formula, symmetry, system, theory, remark, result
hexagonal Cu₃Co, P6̄m2, -, PBEsol, -, crystal density 9.374 g/cm3; mean nearest-neighbour (NN) spacing 2.481 Å; cell length a 2.481 Å; unit-cell edge length c 8.291 Å; average distance from the Co site to its 12 nearest neighbors 2.495 Å
rhombohedral LiAsF₆, R3̄, -1.6% biaxial strain parallel to (0001), PBEsol, doubtful: two programs disagree under PBEsol, mean atomic volume 11.9 Å³/atom